crystal  symmetry  method  average Li-site bond length (7 nearest neighbors) [Å]
CsLi2Cl2I  P21/m  DFT (r2SCAN)  2.815